Compound; Case; Method; Remark; Result
the reaction Si3H8* + Cl* → SiH3SiH2SiH2* + HCl* on Si-terminated TiSi(210) (axes b < c < a); -; RPBE//rev-vdW-DF2; "not checked against measurements; an adsorbate has partly split"; reaction energy with each species adsorbed separately 0.89 eV
free-standing TiO2 in the rutile structure (P42/mnm, (101) slab, thickness = 6 cation layers); 2×1 cell, with 2 × (O replaced by 2 F) on each face per 50 Å² cell; r2SCAN+rVV10; not checked against measurements; "ECoN in cation layer 1 from the surface (mean of both sides) 4.7; ECoN in cation layer 2 from the surface (mean of both sides) 5.7; ECoN in cation layer 3 from the surface (mean of both sides) 5.9"